Calculated properties

1. TiNBr2 on N/Ti-terminated TiN(100): rev-vdW-DF2 closest Ti(ads)–N(surf) contact 2.00 angstrom, shortest Ti(adsorbate)–Ti(surface) bond length 2.75 angstrom, closest Br(ads)–Ti(surf) contact 2.81 angstrom, closest N(ads)–Ti(surf) contact 1.89 angstrom, internal Ti-Br bond length of the adsorbate 2.50 angstrom, internal Ti-N bond length of the adsorbate 1.72 angstrom